{"formula": "near-interface oxygen vacancy at Al2O3/4H-SiC(0001)", "case": "depth 0.8 Å from interface 1 into amorphous Al2O3, 4H-SiC Si face (0001)", "xc": "HISS", "remark": "one site in one model; includes a wider rearrangement of the stack; a lower structure may be missing; the same calculation in HSE06 missed its lab check", "(+2/0) charge transition level above the VBM of 4H-SiC [eV]": 1.49}